## ThAl₂Si₂ (P4/mmm)
DFT (r2SCAN) results
magnetic moment per atom: 0.00 Bohr magnetons per atom

## BaLuInO₄ (Pnma)
r2SCAN+rVV10 results
magnetic moment per atom: 0.00 Bohr magnetons per atom

## DyCoGa₄Si (P4/mmm)
DFT (r2SCAN) results
remark: 4f moments left out
magnetic moment per atom: 0.00 Bohr magnetons per atom

## Ce3B2C3 (Cmmm)
r2SCAN+rVV10 results
magnetic moment per atom: 0.00 Bohr magnetons per atom

## Ba₂SnP₂ (Pnma)
r2SCAN+rVV10 results
magnetic moment per atom: 0.00 Bohr magnetons per atom

## Hf2Mo3C4 (C2/m)
DFT (PBEsol) results
magnetic moment per atom: 0.00 Bohr magnetons per atom

## Y₄Sn₃ (I4̄3d)
DFT (r2SCAN) results
magnetic moment per atom: 0.00 Bohr magnetons per atom

## Mg₃W₄Mo₄B₈ (I4̄m2)
r2SCAN+rVV10 results
magnetic moment per atom: 0.00 Bohr magnetons per atom

## La₇Sn₃C₂ (I4/mmm)
DFT (r2SCAN) results
magnetic moment per atom: 0.00 Bohr magnetons per atom

## ThUSb₂ (P4/mmm)
DFT (r2SCAN) results
magnetic moment per atom: 0.00 Bohr magnetons per atom

## NiInSbO₆ (P312)
r2SCAN+rVV10 results
magnetic moment per atom: 0.00 Bohr magnetons per atom

## ZrCl2F2 (I4/mmm)
r2SCAN+rVV10 results
magnetic moment per atom: 0.00 Bohr magnetons per atom

## Ca₃PrPd₄ (P4/mmm)
DFT (r2SCAN) results
remark: 4f moments left out
magnetic moment per atom: 0.00 Bohr magnetons per atom

## Rb₄TiO₄ (P4̄2₁c)
DFT (r2SCAN) results
magnetic moment per atom: 0.00 Bohr magnetons per atom

## La₂PtAu (Fm3̄m)
r2SCAN+rVV10 results
magnetic moment per atom: 0.00 Bohr magnetons per atom

## zircon-type HfSiO₄
DFT (LDA) results
magnetic moment per atom: 0.00 Bohr magnetons per atom

## UAl4 (I4/mmm)
DFT (r2SCAN) results
magnetic moment per atom: 0.00 Bohr magnetons per atom

## Li₂Er₄H₄S₅ (R3̄m)
DFT (PBEsol) results
remark: 4f moments left out
magnetic moment per atom: 0.00 Bohr magnetons per atom

## La4N2S3 (Pnnm)
DFT (r2SCAN) results
magnetic moment per atom: 0.00 Bohr magnetons per atom

## Ba₅Si₃ (I4/mcm)
DFT (PBE) results
magnetic moment per atom: 0.00 Bohr magnetons per atom

## PdGeP (Pbca)
r2SCAN+rVV10 results
magnetic moment per atom: 0.00 Bohr magnetons per atom

## CsScF₃ (R3̄m)
r2SCAN+rVV10 results
magnetic moment per atom: 0.00 Bohr magnetons per atom

## LiMgF₃ (R3c)
DFT (r2SCAN) results
magnetic moment per atom: 0.00 Bohr magnetons per atom

## MgInAlO₄ (Imma)
r2SCAN+rVV10 results
magnetic moment per atom: 0.00 Bohr magnetons per atom

## Ca4CdO5 (I4/m)
r2SCAN+rVV10 results
magnetic moment per atom: 0.00 Bohr magnetons per atom

## Ba₃Ag₄S₅ (P6₃/mmc)
r2SCAN+rVV10 results
magnetic moment per atom: 0.00 Bohr magnetons per atom

## ZrNiP (P6̄m2)
DFT (PBEsol) results
magnetic moment per atom: 0.00 Bohr magnetons per atom

## CsSrGe2 (Pmmn)
DFT (PBE) results
magnetic moment per atom: 0.00 Bohr magnetons per atom

## PuCoGa (C2/m)
DFT (r2SCAN) results
magnetic moment per atom: 1.46 Bohr magnetons per atom

## YAuBi (F4̄3m)
r2SCAN+rVV10 results
magnetic moment per atom: 0.00 Bohr magnetons per atom

## AlOF (Pmmn)
r2SCAN+rVV10 results
magnetic moment per atom: 0.00 Bohr magnetons per atom

## Cs₂Pt₃S₄ (Fmmm)
r2SCAN+rVV10 results
magnetic moment per atom: 0.00 Bohr magnetons per atom